DFT results

elpasolite AmNaCs2Cl6 was studied in r2SCAN+rVV10, where its E_hull equals 0.0 meV per atom, its energy of cohesion equals 3.70 eV per atom, its calculated density equals 3.97 g/cc and its formation enthalpy with spin-orbit coupling equals -2.395 eV per atom. Experiment gives it a formation enthalpy of -2.4002 eV/atom (single crystal, 298.15 K).
Within r2SCAN+rVV10, ZnYFrPo3 [Cmcm] is found to have a formation energy from the elements of -1.04 eV per atom.
Fe4Cs7F15 [P2_1/c] was studied in r2SCAN+U shifted to the HSE06 gap, where its E_onset (direct absorption, α = 1/μm) equals 3.77 eV, its calculated absorption onset relative to the band gap equals 0.34 eV, its E_onset (direct absorption, α = 10/μm) equals 7.72 eV, its α_dir(589 nm) equals 0.00 per μm and its photovoltaic efficiency limit of a 0.5 μm film from direct optical transitions equals 0.2 %.
Within r2SCAN+rVV10, ordered Hg0.5Cd0.5InI2 [C2/m] is found to have a 5d orbital population per Hg atom (occupied states) of 10, a mean energy of the filled mercury 5d states measured from the valence band edge of -6.35 eV, a 4d orbital population per Cd atom (occupied states) of 10, a mean energy of the filled cadmium 4d states measured from the valence band edge of -9.08 eV, a 5s orbital population per In atom (occupied states) of 1.9 and a mean energy of the filled indium 5s states measured from the valence band edge of -3.56 eV.
SnAgTlF6 [P312] was studied in r2SCAN shifted to the HSE06 gap, where its long-wavelength limit of the optical refractive index n∞ equals 1.54, its optical dielectric constant equals 2.37, its real part of the complex refractive index at 589 nm equals 1.56, its birefringence in the long-wavelength limit equals 0.008, its birefringence value (Δn) at λ = 589 nm equals 0.008 and its Abbe no. equals 45.
Within r2SCAN+rVV10, Ba3Bi2S7 [C2/m] is found to have an effective mass of electrons of 0.80 m_e.
Within r2SCAN+rVV10, Sr3Au4Bi4 [Immm] is found to have a formation energy from the elements of -0.61 eV per atom.
La3Co2Sn3 [C2/m] was studied in r2SCAN, where its zz component of the Co electric-field-gradient tensor in its principal axis system equals 7.98 ×10²¹ V/m², its cobalt electric field gradient (EFG) asymmetry parameter equals 0.02, its Co quadrupolar coupling constant CQ (absolute value) equals 81.1 MHz and its highest zero-field quadrupole resonance frequency of the Co nuclei equals 17.4 MHz.